DFT results

Formula & System & Method & Remark & Result \\
\hline
wurtzite GaN with Y on 16.7% of the cation sites & (0001) film at -3% biaxial strain, one quasi-random Ga40Y8N48 cell, single domain & r2SCAN & not checked against measurements & elastic tensor component C11 315 GPa; elastic tensor component C12 159 GPa; elastic tensor component C13 123 GPa; elastic tensor component C33 338 GPa; elastic tensor component C44 63 GPa \\
wurtzite Al0.75Sc0.25N with Y on 8.33% of the cation sites & (0001) film at -1% biaxial strain, one quasi-random Al32Sc12Y4N48 cell, single domain & PBEsol & not checked against measurements & elastic tensor component C11 284 GPa; elastic tensor component C12 153 GPa; elastic tensor component C13 128 GPa; elastic tensor component C33 220 GPa; elastic tensor component C44 83 GPa \\
polar orthorhombic HfO2 doped with 6.25% Sc (cation-site basis) with both compensating (1.56%) and uncompensated (3.12%) vacancies on the O sites & no applied stress, random alloy modelled by one Hf30Sc2O61 SQS, single-domain, axis convention: 1 the longest axis, 3 parallel to P on the fluorite-referenced branch & r2SCAN & not checked against measurements & elastic tensor component C11 361 GPa; elastic tensor component C22 387 GPa; elastic tensor component C33 385 GPa; elastic tensor component C23 128 GPa; elastic tensor component C13 109 GPa; elastic tensor component C12 142 GPa \\
Pca2₁ Hf0.5Zr0.5O2 with Lu on 3.12% and Ta on 3.12% of the cation sites & no applied stress, random alloy modelled by one Hf15Zr15LuTaO64 SQS, single-domain, axis convention: 1 the longest axis, 3 parallel to P on the fluorite-referenced branch & LDA & not checked against measurements & elastic tensor component C11 412 GPa; elastic tensor component C22 404 GPa; elastic tensor component C33 384 GPa; elastic tensor component C23 136 GPa; elastic tensor component C13 131 GPa; elastic tensor component C12 168 GPa \\
wurtzite AlN with Mg on 8.33% of the cation sites and Ti on 8.33% of the cation sites & (0001) film at +1% biaxial strain, one quasi-random Al40Mg4Ti4N48 cell, single domain & LDA & not checked against measurements & elastic tensor component C11 344 GPa; elastic tensor component C12 135 GPa; elastic tensor component C13 120 GPa; elastic tensor component C33 265 GPa; elastic tensor component C44 111 GPa \\
wurtzite ZnO with 8.33% Ca on the cation sublattice & (0001) film, -1% biaxial strain, one Zn44Ca4O48 SQS, single-domain & r2SCAN+rVV10 & not checked against measurements & elastic tensor component C11 199 GPa; elastic tensor component C12 131 GPa; elastic tensor component C13 119 GPa; elastic tensor component C33 207 GPa; elastic tensor component C44 32 GPa \\
polar orthorhombic (Pca21) ZrO2 with Sc on 18.8% of the cation sites and compensating vacancies on 4.69% of the O sites & stress-free, one quasi-random Zr26Sc6O61 cell, single domain, axis 1 the long one and 3 along the polarization as counted from fluorite & HSE06 & not checked against measurements; the polar phase is strongly distorted; a more distorted form of the stress-free polar phase is lower & elastic tensor component C11 271 GPa; elastic tensor component C22 385 GPa; elastic tensor component C33 398 GPa; elastic tensor component C23 125 GPa; elastic tensor component C13 84 GPa; elastic tensor component C12 122 GPa \\
wurtzite-structure GaN with 12.5% anion-site occupancy by oxygen and 4.17% charge-compensating metal-site vacancies & fully relaxed Ga46N42O6 supercell, single-domain & r2SCAN+rVV10 & not checked against measurements & elastic tensor component C11 326 GPa; elastic tensor component C12 125 GPa; elastic tensor component C13 91 GPa; elastic tensor component C33 364 GPa; elastic tensor component C44 87 GPa \\
Pca2₁ ZrO2 with La on 6.25% and Nb on 6.25% of the cation sites & ε_biax = +2%, (001) film, one Zr28La2Nb2O64 SQS, monodomain, axes: 1 long, 3 along P (P = 0 in fluorite) & r2SCAN & not checked against measurements & elastic tensor component C11 89 GPa; elastic tensor component C22 306 GPa; elastic tensor component C33 316 GPa; elastic tensor component C23 89 GPa; elastic tensor component C13 16 GPa; elastic tensor component C12 4 GPa \\
polar orthorhombic (Pca21) Hf0.5Zr0.5O2 with Sc on 6.25% of the cation sites and compensating vacancies on 1.56% of the O sites & ε_biax = -1%, (111) film, one Hf15Zr15Sc2O63 SQS, monodomain, axes: 1 long, 3 along P (P = 0 in fluorite) & r2SCAN & not checked against measurements & elastic tensor component C11 388 GPa; elastic tensor component C22 400 GPa; elastic tensor component C33 401 GPa; elastic tensor component C23 136 GPa; elastic tensor component C13 121 GPa; elastic tensor component C12 157 GPa \\
wurtzite-structure Ga0.75Sc0.25N with 12.5% anion-site occupancy by oxygen and 4.17% charge-compensating metal-site vacancies & no applied stress, one SQS realization with cell contents Ga34Sc12N42O6, uniformly poled (one domain) & r2SCAN & not checked against measurements & elastic tensor component C11 271 GPa; elastic tensor component C12 129 GPa; elastic tensor component C13 103 GPa; elastic tensor component C33 241 GPa; elastic tensor component C44 76 GPa \\
wurtzite AlN with Sc on 25% of the cation sites, with the dopants filling whole columns along c & stress-free, Al36Sc12N48 cell, single domain & r2SCAN+rVV10 & - & elastic tensor component C11 332 GPa; elastic tensor component C12 152 GPa; elastic tensor component C13 127 GPa; elastic tensor component C33 261 GPa; elastic tensor component C44 107 GPa \\
cation–anion codoped Pca2₁ HfO2 (V on 6.25% of cation sites, N on 3.12% of anion sites) & no applied stress, random alloy modelled by one Hf30V2O62N2 SQS, single-domain, axis convention: 1 the longest axis, 3 parallel to P on the fluorite-referenced branch & PBEsol & not checked against measurements & elastic tensor component C11 301 GPa; elastic tensor component C22 364 GPa; elastic tensor component C33 367 GPa; elastic tensor component C23 112 GPa; elastic tensor component C13 82 GPa; elastic tensor component C12 107 GPa \\
wurtzite-structure GaN with 6.25% anion-site occupancy by oxygen and 2.08% charge-compensating metal-site vacancies & fully relaxed Ga47N45O3 supercell, single-domain & r2SCAN+rVV10 & not checked against measurements & elastic tensor component C11 347 GPa; elastic tensor component C12 131 GPa; elastic tensor component C13 95 GPa; elastic tensor component C33 381 GPa; elastic tensor component C44 91 GPa \\
AlN (wurtzite), Be content 4.17% and Zr content 4.17% of cation sites & no applied stress, one SQS realization with cell contents Al44Be2Zr2N48, uniformly poled (one domain) & r2SCAN+rVV10 & not checked against measurements & elastic tensor component C11 385 GPa; elastic tensor component C12 140 GPa; elastic tensor component C13 114 GPa; elastic tensor component C33 353 GPa; elastic tensor component C44 116 GPa \\
AlN (wurtzite), Ca content 12.5% and Sn content 12.5% of cation sites & no applied stress, one SQS realization with cell contents Al36Ca6Sn6N48, uniformly poled (one domain) & r2SCAN & not checked against measurements & elastic tensor component C11 308 GPa; elastic tensor component C12 125 GPa; elastic tensor component C13 104 GPa; elastic tensor component C33 285 GPa; elastic tensor component C44 91 GPa \\
wurtzite AlN with La on 8.33% of the cation sites & (0001) film at -1% biaxial strain, one quasi-random Al44La4N48 cell, single domain & PBEsol & not checked against measurements & elastic tensor component C11 326 GPa; elastic tensor component C12 145 GPa; elastic tensor component C13 111 GPa; elastic tensor component C33 331 GPa; elastic tensor component C44 85 GPa \\
wz-GaN with Zr and compensating vacancies on 6.25% and 2.08% of the cation lattice sites, respectively & no applied stress, one SQS realization with cell contents Ga44Zr3N48, uniformly poled (one domain) & LDA & not checked against measurements & elastic tensor component C11 329 GPa; elastic tensor component C12 136 GPa; elastic tensor component C13 103 GPa; elastic tensor component C33 350 GPa; elastic tensor component C44 85 GPa \\
wurtzite AlN with 16.7% B on the cation sublattice & (0001) film, +2% biaxial strain, one Al40B8N48 SQS, single-domain & LDA & not checked against measurements & elastic tensor component C11 385 GPa; elastic tensor component C12 122 GPa; elastic tensor component C13 122 GPa; elastic tensor component C33 342 GPa; elastic tensor component C44 132 GPa \\
cation–anion codoped Pca2₁ Hf0.5Zr0.5O2 (Al on 12.5% of cation sites, F on 6.25% of anion sites) & no applied stress, random alloy modelled by one Hf14Zr14Al4O60F4 SQS, single-domain, axis convention: 1 the longest axis, 3 parallel to P on the fluorite-referenced branch & LDA & not checked against measurements; a more distorted form of the stress-free polar phase is lower & elastic tensor component C11 327 GPa; elastic tensor component C22 376 GPa; elastic tensor component C33 380 GPa; elastic tensor component C23 131 GPa; elastic tensor component C13 99 GPa; elastic tensor component C12 132 GPa \\
polar orthorhombic (Pca21) ZrO2 with Be on 3.12% of the cation sites and compensating vacancies on 1.56% of the O sites & stress-free, one quasi-random Zr31BeO63 cell, single domain, axis 1 the long one and 3 along the polarization as counted from fluorite & HSE06 & not checked against measurements & elastic tensor component C11 319 GPa; elastic tensor component C22 369 GPa; elastic tensor component C33 362 GPa; elastic tensor component C23 111 GPa; elastic tensor component C13 98 GPa; elastic tensor component C12 128 GPa \\
polar orthorhombic (Pca21) Hf0.5Zr0.5O2 with Ti on 6.25% of the cation sites & (001) film at +1% biaxial strain, one quasi-random Hf15Zr15Ti2O64 cell, single domain, axis 1 the long one and 3 along the polarization as counted from fluorite & LDA & not checked against measurements & elastic tensor component C11 330 GPa; elastic tensor component C22 384 GPa; elastic tensor component C33 361 GPa; elastic tensor component C23 117 GPa; elastic tensor component C13 93 GPa; elastic tensor component C12 117 GPa \\
polar orthorhombic (Pca21) ZrO2 with Al on 12.5% of the cation sites, Ti on 6.25% of the cation sites and compensating vacancies on 3.12% of the O sites & stress-free, one quasi-random Zr26Al4Ti2O62 cell, single domain, axis 1 the long one and 3 along the polarization as counted from fluorite & r2SCAN & not checked against measurements & elastic tensor component C11 240 GPa; elastic tensor component C22 329 GPa; elastic tensor component C33 307 GPa; elastic tensor component C23 111 GPa; elastic tensor component C13 51 GPa; elastic tensor component C12 103 GPa \\
wurtzite AlN with Zr on 18.8% of the cation sites and compensating vacancies on 6.25% of the cation sites & stress-free, one quasi-random Al36Zr9N48 cell, single domain & r2SCAN & not checked against measurements & elastic tensor component C11 302 GPa; elastic tensor component C12 127 GPa; elastic tensor component C13 112 GPa; elastic tensor component C33 257 GPa; elastic tensor component C44 94 GPa \\
wurtzite ZnO with Na on 4.17% of the cation sites and compensating vacancies on 2.08% of the O sites & stress-free, one quasi-random Zn46Na2O47 cell, single domain & LDA & not checked against measurements & elastic tensor component C11 201 GPa; elastic tensor component C12 127 GPa; elastic tensor component C13 112 GPa; elastic tensor component C33 208 GPa; elastic tensor component C44 34 GPa \\
wurtzite AlN with 6.25% Ca on the cation sublattice compensated by V_N on 2.08% of N sites & no applied stress, one SQS realization with cell contents Al45Ca3N47, uniformly poled (one domain) & HSE06 & not checked against measurements & elastic tensor component C11 338 GPa; elastic tensor component C12 120 GPa; elastic tensor component C13 87 GPa; elastic tensor component C33 282 GPa; elastic tensor component C44 104 GPa \\
vacancy-compensated, anion-doped Pca2₁ HfO2 with N on 3.12% of anion sites and 1.56% of O sites empty & film orientation: (111), biaxial strain: -2%, cell: Hf32O61N2, single domain, long axis: 1, polarization direction (fluorite reference): 3 & r2SCAN & not checked against measurements & elastic tensor component C11 435 GPa; elastic tensor component C22 427 GPa; elastic tensor component C33 430 GPa; elastic tensor component C23 149 GPa; elastic tensor component C13 138 GPa; elastic tensor component C12 178 GPa \\
Al0.75Sc0.25N (wurtzite), Mg content 8.33% and Si content 8.33% of cation sites & no applied stress, one SQS realization with cell contents Al28Sc12Si4Mg4N48, uniformly poled (one domain) & PBEsol & not checked against measurements & elastic tensor component C11 299 GPa; elastic tensor component C12 142 GPa; elastic tensor component C13 124 GPa; elastic tensor component C33 214 GPa; elastic tensor component C44 96 GPa \\
wurtzite AlN with Li on 4.17% of the cation sites and Ta on 4.17% of the cation sites & stress-free, one quasi-random Al44Li2Ta2N48 cell, single domain & r2SCAN & not checked against measurements & elastic tensor component C11 372 GPa; elastic tensor component C12 134 GPa; elastic tensor component C13 107 GPa; elastic tensor component C33 329 GPa; elastic tensor component C44 114 GPa \\
wurtzite AlN with 8.33% B on the cation sublattice & (0001) film, 0% biaxial strain, one Al44B4N48 SQS, single-domain & LDA & not checked against measurements & elastic tensor component C11 414 GPa; elastic tensor component C12 148 GPa; elastic tensor component C13 118 GPa; elastic tensor component C33 385 GPa; elastic tensor component C44 122 GPa \\
Pca2₁ Hf0.5Zr0.5O2 with La on 3.12% and Ta on 3.12% of the cation sites & no applied stress, random alloy modelled by one Hf15Zr15LaTaO64 SQS, single-domain, axis convention: 1 the longest axis, 3 parallel to P on the fluorite-referenced branch & r2SCAN & not checked against measurements & elastic tensor component C11 340 GPa; elastic tensor component C22 393 GPa; elastic tensor component C33 379 GPa; elastic tensor component C23 129 GPa; elastic tensor component C13 99 GPa; elastic tensor component C12 133 GPa \\
polar orthorhombic (Pca21) ZrO2 with uncompensated vacancies on 1.56% of the O sites & (111) film at +2% biaxial strain, Zr32O63 cell, single domain, axis 1 the long one and 3 along the polarization as counted from fluorite & LDA & not checked against measurements & elastic tensor component C11 347 GPa; elastic tensor component C22 371 GPa; elastic tensor component C33 353 GPa; elastic tensor component C23 118 GPa; elastic tensor component C13 105 GPa; elastic tensor component C12 134 GPa \\